* the gas-phase ion-pair formation e⁻ + ZrF3Cl → ZrF2Cl⁺ + F⁻ + e⁻: PBE0-D3(BJ)//ωB97X-D3(BJ) (remark: not checked against measurements) thermochemical threshold energy at 0 K 11.18 eV
* gas-phase reaction e + IrF → F⁺ + Ir + 2e: B2GP-PLYP-D3(BJ)//ωB97X-D3(BJ) (remark: not checked against measurements; includes a large, rough spin-orbit shift) thermochemical threshold energy at 0 K 21.36 eV
* gas-phase electron-impact dissociative ionization TiH2F2 + e⁻ → TiH2F⁺ (rearranged) + F + 2e⁻: B2GP-PLYP-D3(BJ)//ωB97X-D3(BJ) (remark: not checked against measurements) thermochemical threshold energy at 0 K 13.55 eV
* electron-induced heterolytic dissociation FeF2(CO)4 → FeF2(CO)3⁻ + CO⁺ in the gas phase: PBE0-D3(BJ)//ωB97X-D3(BJ) (remark: not checked against measurements; a ground state's spin is unsure) thermochemical threshold energy at 0 K 12.00 eV
* gas-phase reaction e + TiCl2(OH) → TiCl(OH) + Cl⁺ + 2e: CCSD(T)//ωB97X-D3(BJ) (remark: not checked against measurements) thermochemical threshold energy at 0 K 17.67 eV
* gas-phase dissociative ionization e⁻ + Ta(NMe2)4 → Ta(NMe2)3 + NMe2⁺ + 2 e⁻: ωB97M-V//ωB97X-D3(BJ) (remark: not checked against measurements; a ground state's spin is unsure; the ion is taken intact, though it has a lower isomer) thermochemical threshold energy at 0 K 12.44 eV
* the gas-phase dissociative ionization e⁻ + ZnH(NEt2) → ZnH⁺ + NEt2 + 2 e⁻: B2GP-PLYP-D3(BJ)//ωB97X-D3(BJ) (remark: not checked against measurements) thermochemical threshold energy at 0 K 10.98 eV
* gas-phase dissociative ionization e⁻ + CH3C≡CH → CH3CC + H⁺ + 2 e⁻, parent molecule: propyne: PBE0-D3(BJ)//ωB97X-D3(BJ) thermochemical threshold energy at 0 K 19.27 eV
* electron-induced heterolytic dissociation MnCl(CO)3 → MnCl(CO)2⁻ + CO⁺ in the gas phase: r2SCAN-D4//ωB97X-D3(BJ) (remark: not checked against measurements; the double hybrid and the other functionals disagree; a ground state's spin is unsure) thermochemical threshold energy at 0 K 13.45 eV
* gas-phase ion-pair formation e⁻ + InMe3(C2H4) → InMe2(C2H4)⁺ + CH3⁻ + e⁻: PBE0-D3(BJ)//ωB97X-D3(BJ) (remark: not checked against measurements) thermochemical threshold energy at 0 K 8.09 eV
* gas-phase dissociative electron attachment e⁻ + IrMe(CO)3 → Ir(CO)3 + CH3⁻: PBE0-D3(BJ)//ωB97X-D3(BJ) (remark: not checked against measurements) thermochemical threshold energy at 0 K 2.81 eV
* F⁻ production by DEA to gas-phase TaF2Cl3 with TaFCl3 as the neutral fragment: ωB97M-V//ωB97X-D3(BJ) (remark: not checked against measurements) thermochemical threshold energy at 0 K 2.17 eV